Calculated properties

According to LAK on r2SCAN geometries, an O atom (of a hydroxyl; neighbours Zn at 1.91 Å (which has 3 O), Ga at 1.95 Å (4 O); H at 0.972 Å; 0.97 Å from the defect) at interstitial H (charge +1; as a hydroxyl; nearest metals Zn at 2.4 Å, Ga at 2.5 Å, Zn at 2.7 Å, Zn at 3.3 Å and Zn at 3.3 Å) in amorphous InGaZnO4 of low density (4.75 g/cm³) (remark: such values missed their lab check; a learned potential made the glass; includes a lasting rearrangement of the glass) has a ¹⁷O C_Q of 6.92 MHz and a quadrupolar asymmetry parameter η$_{Q}$ of 0.84. According to HSE06-D3//r2SCAN+rVV10, GeCl$_{4}$ adsorbed on hydroxylated α-quartz SiO$_{2}$(0001) with 9.7 geminal OH groups per nm² (molecularly adsorbed at 0.70 per nm²) (remark: the same calculation in r2SCAN+rVV10 missed its lab check) has an E$_{slab}$+ads − E$_{slab}$ − E$_{ads}$,free of -0.44 eV.